First-principles data

formula & case & theory & remark & result \\
\hline
Ru deposition on an Ru(0001) substrate by thermal ALD with sequential exposures to Ru(CH2CHCHCH2)(CO)3 and then NH3 & doses: 10 Pa for 2 s then 100 Pa for 10 s, with 5 s purges & a mean-field microkinetic model on r2SCAN+rVV10//rev-vdW-DF2 (worse than guessing on published processes) & this model missed its lab check; the precursor already loosens a ligand as it lands; the model has no sink for the precursor's carbon, so any that stays limits growth; no growth of Ru, with solid C favoured; that may be false, as this functional puts deposition too far uphill & net Ru atom uptake per ALD cycle at 200 °C 0.00 atoms/nm²; net Ru atom uptake per ALD cycle at 300 °C 0.00 atoms/nm²; net Ru atom uptake per ALD cycle at 400 °C 0.00 atoms/nm² \\
breakup of free Co(SiCl3)(CO)3⁺ into the CO⁺ fragment ion and its neutral partner Co(SiCl3)(CO)2 & - & ωB97M-V//ωB97X-D3(BJ) & not checked against measurements; the double hybrid and the other functionals disagree; a ground state's spin is unsure & energy of dissociation at 0 K 7.98 eV \\
the reaction CHCHCHCHCH* → CHCHCHCH* + CH* on Si-terminated hexagonal MoSi2(10-11) & - & harmonic transition-state theory on r2SCAN+rVV10//rev-vdW-DF2 & the same calculation in rev-vdW-DF2 missed its lab check on barriers & log10(kf/s⁻¹) at 200 °C 1.2; log10(kf/s⁻¹) at 300 °C 3.2; log10(kf/s⁻¹) at 400 °C 4.6; log10 of the reverse rate constant in s⁻¹ at 300 °C, per site at unit coverages 1.1 \\
In-Ga-Zn oxide (amorphous, 5:1:3 metal atomic ratio) & Ga atom (bonded to 4 O at 1.83 to 1.86 Å), defect-free, quenched sample 2 & DFT (r2SCAN) & such values missed their lab check; a learned potential made the glass & ⁷¹Ga C_Q 10.6 MHz; EFG tensor asymmetry 0.60 \\
amorphous SiO2 film surface with an areal OH density of 4.1/nm² & reaction [C2H3O2]* + MoOF4 → F* + [C2H3O2]MoOF3 at a full inhibitor layer of acetic acid (bound by AcOH + OH* → C2H3O2* + H2O; 3.4 per nm²), less one molecule per cell,, 1.45 nm² cell & optB88-vdW//r2SCAN+rVV10 & not checked against measurements; one patch of a glass that a learned potential made; the slab has a lower form & ΔEr for forming the adsorbed products from the non-interacting reactants -1.13 eV; ΔE_rxn (separated reactants → separated products) -0.10 eV \\
fluorinated anatase TiO2(101), with 10.3 F per nm² & reaction Ti* + 4 F* + 4 SiCl4(g) → Ti vacancy + TiCl4(g) + 4 SiFCl3(g) at a top Ti atom (originally bonded to 4 O and 2 F), 1.16 nm² cell & rev-vdW-DF2//r2SCAN+rVV10 & r2SCAN+rVV10 missed its lab check on which materials etch & overall energy of reaction per atom etched 1.84 eV \\
clean GaN(0001) 2x2, Ga adatom model & reaction GaCl3(g) → GaCl2* + Cl* (dissociative adsorption; GaCl2 goes to the Ga adatom and Cl to the Ga rest atom) at an adatom and the nearest rest atom (bare Ga and bare Ga), 1.05 nm² cell & rev-vdW-DF2//r2SCAN+rVV10 & not checked against measurements & pre-reaction adsorption energy, negative when bound -2.92 eV; reaction energy with the separated reactants as the zero of energy, to the product -3.42 eV \\
a-MoO3 with 4.1 OH/nm² (Mo native oxide model) & reaction C6H6N* + H2O → aniline + OH* at a full inhibitor layer of aniline (bound by aniline + OH* → C6H6N* + H2O; 2.7 per nm²), 1.46 nm² cell, gas at 10 Pa & transition-state theory on HSE06-D3(BJ)//r2SCAN+rVV10 & r2SCAN+rVV10 missed its lab check on layers' densities and losses; from a constrained structure, not a true saddle; one patch of a glass that a learned potential made; with estimated vibrations & activation energy of the reaction from the adsorbed state, from the local Arrhenius slope at 250 °C 0.58 eV; log k (base 10, k in s⁻¹) for the surface reaction from the adsorbed state at 250 °C 9.5; base-10 logarithm of the reactive sticking coefficient, 250 °C -7.5 \\